CdHg5S6 (space group P31m, No. 157); PET-OMat-S (machine-learned potential); transverse acoustic velocity vT in polycrystalline form 1.548 km s⁻¹; ΘD (elastic) 173.2 K
CsRbSr2Cl6 (space group Amm2, No. 38); DFT-PBE; transverse acoustic velocity vT in polycrystalline form 1.601 km s⁻¹; ΘD (elastic) 163.7 K; directional harmonic mean hole mass ⟨1/mh*⟩⁻¹ 1.811 m_0
Ti4CN3 (space group Pm-3m); DFT (LDA); transverse acoustic velocity vT in polycrystalline form 6.479 km s⁻¹; ΘD (elastic) 1017 K
Gd4Lu3ScO12 (space group P-1, No. 2); SevenNet-l3i5 (machine-learned potential); transverse acoustic velocity vT in polycrystalline form 2.859 km s⁻¹; ΘD (elastic) 398.0 K
Hf2Sn2SeS7 (space group P1); MACE-MPA-0 (machine-learned potential); transverse acoustic velocity vT in polycrystalline form 2.140 km s⁻¹; ΘD (elastic) 258.6 K
Mg2TiSn3O10 (space group Cm); SevenNet-l3i5 (machine-learned potential); transverse acoustic velocity vT in polycrystalline form 3.438 km s⁻¹; ΘD (elastic) 486.2 K
NiCuAg (space group Cmcm, No. 63); EAM (force field); transverse acoustic velocity vT in polycrystalline form 1.730 km s⁻¹; ΘD (elastic) 242.9 K
Co2CuAu3In6 (space group P2/m, No. 10); SevenNet-0 (machine-learned potential); transverse acoustic velocity vT in polycrystalline form 1.325 km s⁻¹; ΘD (elastic) 162.7 K
Au2AlGa3 (space group Pn-3m, No. 224); SevenNet-l3i5 (machine-learned potential); transverse acoustic velocity vT in polycrystalline form 0.842 km s⁻¹; ΘD (elastic) 106.1 K
Al3GaAs4 (space group P-43m); GFN1-xTB (tight binding); transverse acoustic velocity vT in polycrystalline form 2.591 km s⁻¹; ΘD (elastic) 306.9 K
HfSnSi2O8 (space group Immm, No. 71); DFT-PBEsol; transverse acoustic velocity vT in polycrystalline form 4.441 km s⁻¹; ΘD (elastic) 682.6 K
Zn8Se2Te5S (space group Pm); PET-MAD-S 1.6 (machine-learned potential); transverse acoustic velocity vT in polycrystalline form 2.175 km s⁻¹; ΘD (elastic) 244.2 K
Co4Sb3AsS4 (space group R3, No. 146); PET-OMat-S+D3(BJ) (machine-learned potential); transverse acoustic velocity vT in polycrystalline form 3.481 km s⁻¹; ΘD (elastic) 460.7 K
CdMg2ZnSe4 (space group P-42m, No. 111); WC; transverse acoustic velocity vT in polycrystalline form 1.940 km s⁻¹; ΘD (elastic) 218.6 K
Hg4S2TeSe (space group Pm, No. 6); MACE-MPA-0 (machine-learned potential); transverse acoustic velocity vT in polycrystalline form 1.313 km s⁻¹; ΘD (elastic) 140.7 K
Li6Cl4IBr (space group Cmmm, No. 65); DFT-PBEsol; transverse acoustic velocity vT in polycrystalline form 2.598 km s⁻¹; ΘD (elastic) 322.4 K
Ba4TiSn3O12 (space group Im-3m, No. 229); MACE-MPA-0 (machine-learned potential); transverse acoustic velocity vT in polycrystalline form 3.601 km s⁻¹; ΘD (elastic) 490.8 K
MgZn3Ge2Si2N8 (space group P1, No. 1); PET-OMat-S (machine-learned potential); transverse acoustic velocity vT in polycrystalline form 4.537 km s⁻¹; ΘD (elastic) 670.1 K
TaW3 (space group Fm-3m, No. 225); DFT-PBE; transverse acoustic velocity vT in polycrystalline form 2.567 km s⁻¹; ΘD (elastic) 335.4 K
Al4PAs3 (space group Pmm2); DFT-PBE; transverse acoustic velocity vT in polycrystalline form 3.549 km s⁻¹; ΘD (elastic) 413.7 K
Ta2Nb4CN2 (space group C2, No. 5); PET-OMat-S (machine-learned potential); transverse acoustic velocity vT in polycrystalline form 3.152 km s⁻¹; ΘD (elastic) 437.2 K
SnHf2GeO8 (space group P2, No. 3); SevenNet-l3i5 (machine-learned potential); transverse acoustic velocity vT in polycrystalline form 2.979 km s⁻¹; ΘD (elastic) 438.5 K
ZnCuCo4S8 (space group F-43m); PET-OMat-S (machine-learned potential); transverse acoustic velocity vT in polycrystalline form 2.840 km s⁻¹; ΘD (elastic) 379.6 K
luzonite-type AlGa3As4; GFN1-xTB (tight binding); transverse acoustic velocity vT in polycrystalline form 2.286 km s⁻¹; ΘD (elastic) 265.2 K